DFT results

With r2SCAN meta-GGA, we obtain for PdFe<sub>15</sub> (Pm-3m) a smallest iron–iron separation d<sub>min</sub> of 2.45 Å and a Fe–Pd nearest-neighbor distance of 2.54 Å.